formula  space group  case  functional  remark  ¹¹⁵In isotropic hyperfine constant [MHz]  anisotropic ¹¹⁵In hyperfine interaction constant b (A∥ = a + 2b) [MHz]
c-In2O3  -  Mo atom occupying an In lattice site (MoIn), charge +1, spin 1, on the In site with 6 O at a mean 2.19 Å, about C2 symmetry, nucleus: In with 6 O at 2.17 to 2.27 Å, 3.38 Å from the atom with the most spin, mean of 2 alike  PBEsol on HSE06 geometries  the isotropic part lacks core polarization  230  1.51
zinc-blende InP  F-43m  vacancy of In next to interstitial H, charge -1, spin 1/2, about Cs symmetry, nucleus: In with 4 P at 2.53 to 2.59 Å, 6.41 Å from the atom with the most spin, mean of 2 alike  PBEsol on HSE06 geometries  the isotropic part lacks core polarization  30.3  5.00
GaInO4Zn  P2/m  W–Li complex (WIn–LiZn), Ga and Zn ordered in rows, charge +1, spin 1/2, on the In site with 6 O at a mean 2.19 Å, about C1 symmetry, nucleus: In with 6 O at 2.14 to 2.26 Å, 3.34 Å from the atom with the most spin  DD-PBE0 on HSE06 geometries  sensitive to the k-mesh; the isotropic part lacks core polarization  378  5.56